DFT (PBEsol) predicts that ZnTa2Se6 in P42/mnm has a cell volume per atom of 23 Å^3/atom. PET-OMat-S (machine-learned potential) predicts that Ru2 Ta1 Zr1 in P4/mmm has a cell volume per atom of 17 Å^3/atom. DFT (PBEsol) gives La3As2Sb in P-3m1 an elastic modulus C$_{33}$ of 99.28 GPa, an elastic modulus C$_{44}$ of 54.97 GPa, a ν$_{VRH}$ of 0.263, a polycrystalline longitudinal sound velocity of 4.275 km s⁻¹, a transverse acoustic velocity v$_T$ in polycrystalline form of 2.426 km s⁻¹ and a Debye temperature (elastic) of 258.1 K. DFT (PBEsol) gives Ru4 Ta2 W3 in P$\bar{3}$m1 (remark: without LO-TO splitting) a maximum zone-center phonon frequency (no LO-TO splitting) of 193 cm⁻¹. DFT-LDA predicts that Cu2 S1 Sc2 Te3 in C2 (+1.5% biaxial strain in the (100) plane) has a cell volume per atom of 22 Å^3/atom. r2SCAN+SOC predicts that Ag3AsS4 in I-42m (remark: doubtful: it includes the strain energy of another functional's geometry) has a formation energy of -0.2 eV/atom. hybrid DFT (HSE06) predicts that Cd1 Mg2 O4 Zn1 in P4mm has a computed minimum direct band gap of 3.644 eV. DFT (r2SCAN) gives Al4 Co5 La2 Pt1 in Cmmm (remark: doubtful) a formation energy of -0.4 eV/atom. DFT (r2SCAN) predicts that Fe1 Ir1 La1 Si2 in I$\bar{4}$m2 has a D$_{calc}$ of 8.635 g cm⁻³, an average nearest-neighbor distance ⟨d$_{NN}$⟩ of 2.521 angstrom, an a-axis length of 4.100 angstrom, a cell parameter along the c axis of 10.14 angstrom and a mean bond length between the Ir site and its 4 nearest neighbours of 2.347 angstrom. r2SCANh gives Au1 Cu1 O4 Sc2 in P$\bar{6}$m2 (at 4 GPa) a computed minimum direct band gap of 3.239 eV. DFT (PBEsol) predicts that BaSrAuGa in R3m has a formation energy of -0.5 eV/atom. DFT (PBEsol) gives Mg1 Mo1 O4 in Cmcm (remark: without LO-TO splitting) a maximum zone-center phonon frequency (no LO-TO splitting) of 956 cm⁻¹. DFT (PBEsol) predicts that Au2 La1 P2 Sr1 in P$\bar{3}$m1 (-2.4% uniaxial strain along [11-20]) has a mean density of states in a window of roughly ±0.2 eV centred on E$_F$ of 0.368 states/eV per atom, an energy difference ΔE with respect to the unstrained lattice of 5.719 meV/atom and an applied uniaxial stress (σ > 0 for tension) of -3.441 GPa. PET-OMAD-S (machine-learned potential) gives Bi2 Ga3 In1 P2 in P$\bar{4}$m2 an isotropic shear modulus μ (Hill approximation) of 17.00 GPa, a Hill Young's modulus E$_H$ of 46.10 GPa, an elastic modulus C$_{11}$ of 72.53 GPa, an elastic modulus C$_{12}$ of 40.79 GPa, an elastic modulus C$_{13}$ of 45.20 GPa and an elastic modulus C$_{33}$ of 72.50 GPa. hybrid DFT (HSE06) gives La2FeAlO6 in I4/m (+1.5% biaxial strain in the (001) plane) (remark: not the ground state) a minimum optical phonon frequency ω$_{min}$ at the Γ point (imaginary modes negative) of -100.7 cm⁻¹. HSEsol gives B2 Ga1 N1 P2 in P3m1 a computed minimum direct band gap of 1.883 eV. MS-B86bl predicts that Rh7 Ti1 in Fm$\bar{3}$m has a computed band gap of 0.0 eV. LAK predicts that Cd2 O5 Sc2 in R3m has a computed minimum direct band gap of 2.228 eV. DFT (r2SCAN) gives B1 Ga1 N2 in P$\bar{4}$m2 a cell volume per atom of 8 Å^3/atom. PET-MAD-S 1.6 (machine-learned potential) predicts that Cd6 S5 Se1 in C2/m (remark: without LO-TO splitting) has a maximum zone-center phonon frequency (no LO-TO splitting) of 277 cm⁻¹. SevenNet-l3i5 (machine-learned potential) gives NiWO4 in P2/c (-3% biaxial strain in the (100) plane) (remark: not the ground state) an energy difference ΔE with respect to the unstrained lattice of 14.31 meV/atom and an average in-plane stress (σ$_{xx}$ + σ$_{yy}$)/2 (tensile > 0) of -6.898 GPa. SevenNet-0 (machine-learned potential) gives Al1 Cu4 Sc1 in F$\bar{4}$3m (remark: without LO-TO splitting) a maximum zone-center phonon frequency (no LO-TO splitting) of 321 cm⁻¹. HSE06+BSE predicts that F1 H2 K2 Rb1 in I4/mmm (+1.5% biaxial strain in the (001) plane, other dimensions held) has an exciton binding energy (lowest direct state) of 1.278 eV, an excitation energy of the lowest-lying bright excitonic state of 3.643 eV and a n(589 nm) with excitonic effects of 1.821. r2SCAN+D4 gives O2 Sr1 Zn1 in R$\bar{3}$m (+1% biaxial strain in the (10-10) plane) a static dielectric constant ε$_0$ of 7.